Computed values

zinc-blende mercury selenide in No. 216 was studied in HSE06, where its calculated band gap equals 0.00 eV. When HgSe (F-43m) is measured, the band gap is 0.0 eV (zero-gap material).
cesium tetrafluorobromate in No. 71 was studied in r²SCAN, where its volume equals 19.7 Å³ per atom.
Within r²SCAN, lithium thioantimonate in No. 31 is found to have a hydrostatic piezoelectric coefficient of 0.8 pC/N, a least principal strain coefficient in a field along the polar axis of -4.2 pC/N, a largest piezoelectric shear coefficient of 10.7 pC/N and a largest coupling of a shear thickness vibration of 3.3 %.
Sn(NH2)2 in No. 36 was studied in r2SCAN+rVV10, where its energy of formation equals -0.20 eV per atom.
Within r2SCAN+rVV10, molybdenum diselenide in No. 157 is found to have a net moment of 0.00 μB per atom.
Within r²SCAN, rhodium monohydride in No. 225 is found to have a largest atomic moment of 0.69 μB, a magnetisation of 0.57 T, a size of the spin polarisation at Fermi level of 49 % and a lead of parallel spins over the best other order of 35 meV per magnetic atom.
Li3BN2 in C2/c was studied in r2SCAN+rVV10 (remark: without LO-TO splitting), where its top optical phonon equals 1723 cm⁻¹.
Pt3TlAs in No. 99 was studied in r²SCAN, where its density equals 15.18 g/cm³, its energy above competing phases equals -34 meV/atom, its cohesive energy equals 4.69 eV/atom and its states at Fermi level equals 0.18 per eV per atom.
Within PBEsol, for one domain at 0 K, NaOH in Cmc21 is found to have a size of the longitudinal piezoelectric coefficient d along c of 13.7 pC/N.
Within r²SCAN, CaY2Te2Br4 in No. 12 is found to have an electron mass in the lightest direction of 0.68 mₑ, an electron mass in the heaviest direction of 1.75 mₑ, a density-of-states mass of the electrons of 2.26 mₑ, an electrons' distance to the next band at their edge of 0.42 eV, an electrons' least distance to the next band, among the states near their edge of 0.18 eV and a hole mass in the lightest direction of 0.29 mₑ.
PaPtP in No. 9 was studied in r²SCAN, where its volume equals 19.1 Å³ per atom.
Within r2SCAN, of the electrons alone, at long wavelengths, NaNO in No. 2 is found to have a refractive index of 1.607 and a birefringence of 0.350.
rock-salt RbCl in Fm-3m was studied in the Bethe-Salpeter equation (on r2SCAN's bands), where its binding energy of the lowest singlet exciton by the Bethe-Salpeter equation equals 1.156 eV, its height of the first bright exciton above the lowest singlet equals 0.000 meV, its separation of the lowest singlet from the first that isn't dark equals 0.000 meV, its total oscillator strength of the first bright exciton equals 8.41 per nm³, its best-polarised oscillator strength of the first bright exciton equals 8.4 per nm³ and its height of the lowest singlet exciton above the lowest triplet equals 162.7 meV.
RbTi2(PO4)3 in R-3c was studied in r²SCAN, where its calculated least direct gap equals 3.21 eV.
BaSnS2 in P21/c was studied in r2SCAN+rVV10, where its density equals 4.62 g/cm³, its energy above competing phases equals -15 meV/atom and its cohesive energy equals 4.49 eV/atom. Measurements on BaSnS2 (P21/c) find a density of 4.6298 g/cm³ (monoclinic, X-ray density).
Pa2CuSi3 in No. 187 was studied in r²SCAN, where its volume equals 18.4 Å³ per atom.